First-principles data

formula & case & theory & remark & result \\
\hline
O-covered Mo(110) (0.50 ML, threefold sites, 2×1) & C atom (bonded to H, 2 C and Ru; one of 4 alike) of intact adsorbed tricarbonyl(1,3-cyclohexadiene)ruthenium, areal coverage of 0.89 per square nanometer & RPBE ΔSCF on r2SCAN+rVV10 geometries & its lab check passed, but had no case like this; at best metastable, as a reacted form is lower & C 1s core-level binding energy (CLBE, Fermi-level reference, aligned to one measured peak) 284.51 eV \\
α-cristobalite SiO2(101) slab with single (Q3) silanols at a coverage of 4.9 nm⁻² & C atom (in C4H12N2Sn; bonded to 3 H and N; C-N 1.46 Å; one of 3 alike) of the adsorbed product of the step O-Sn(NMe2)3* + H → O-Sn(NMe2)2* + HNMe2 (earlier: Sn(NMe2)4 binds at O-H and loses NMe2 as HNMe2), areal coverage of 0.61 per square nanometer & HSE06 ΔSCF on r2SCAN+rVV10 geometries & its lab check passed, but had no case like this; the product may have lower forms & C 1s BE (vs. E_vac of the adsorbate-free surface, one-point calibration to experiment) 291.38 eV \\